Simulation summary

Nb5W3 (space group R32) was studied in MS-B86bl, where its D(E) averaged from about 0.4 eV below to about 0.4 eV above E_F equals 1.052 states/eV per atom and its mixing enthalpy (reference states: W and Nb, both in space group Pm-3n) equals 48.15 meV per atom.